Compound, Symmetry, System, Functional, Remark, Result, observed
HfNiSi2, No. 51, -, PBEsol, -, average DOS within approximately ±0.2 eV of the Fermi level 0.438 states/eV per atom, -
HfZr2N3, No. 71, "biaxial ε∥ = +1%, (100) plane", r2SCAN, -, calculated band gap 0.00 eV, -
Zr2FeNi3, R-3m, -, WC, -, average DOS within approximately ±0.2 eV of the Fermi level 1.101 states/eV per atom; spin polarisation in the vicinity of the Fermi level -30.78 %; maximum site-projected spin moment 0.986 μ_B, -
GeSb2Se2Te2, No. 166, -, r²SCAN+rVV10, -, average DOS within approximately ±0.2 eV of the Fermi level 0.114 states/eV per atom, -
Sr2PbSnO6, No. 123, -, PBE, -, unit-cell parameter a 4.199 Å; unit-cell edge length c 8.412 Å; ρ_calc 6.685 g cm⁻³; average nearest-neighbor distance ⟨dNN⟩ 2.244 Å, -
TaAs2, I4/mmm, -, vdW-DF-C09, doubtful, average electron speed at the Fermi level 8.816 10⁵ m/s, -
dinickel orthosilicate spinel, -, "biaxial ε∥ = -1.2%, (111) plane", PBEsol, -, unit-cell parameter a 7.990 Å; ρ_calc 5.457 g cm⁻³; average nearest-neighbor distance ⟨dNN⟩ 1.767 Å; smallest first-neighbour distance of silicon 1.661 Å; largest Si–ligand distance in the first coordination shell 1.663 Å; strain along the (111) plane normal 1.220 %, "unstrained Ni2SiO4 (spinel, Fd-3m): a = 8.045 Å; unstrained Ni2SiO4 (γ (spinel), Fd-3m): density = 5.348 g/cm³ (296 K, X-ray diffraction)"
Zr2HfO6, No. 164, -, r2SCAN, -, average electron effective mass 0.96 mₑ, -